Computed values

Formula, Case, Functional, Remark, Chemical shift ΔEb of the iodine 3d5/2 binding energy relative to iodine bonded to silicon in SiH2I2 vapour [eV]
bare In0.5Ga0.5As(110), "I atom (in H2ISi; bonded to Si) of reacted SiH2I2 (split into H2ISi (on As) and I (on In)), coverage 0.69 per nm²", PBEsol ΔSCF on r²SCAN+rVV10 geometries, not checked against measurements; the alloy is an ordered stand-in; other products may be lower, -1.41